DFT results

- zirconium tin oxide (ZrSnO4) (P2/c), wavelength: 193, thickness: 1200, diameter: 40, bias: 3, gap: HSE06, bands: semilocal: HSE06, with r2SCAN's spin-orbit correction calculated bandgap of the photodiode absorber 5.25 eV
- LaGa3O6 (C2/c), wavelength: 213, thickness: 1200, diameter: 40, bias: 3, gap: HSE06, bands: semilocal: HSE06, with r2SCAN's spin-orbit correction calculated bandgap of the photodiode absorber 4.63 eV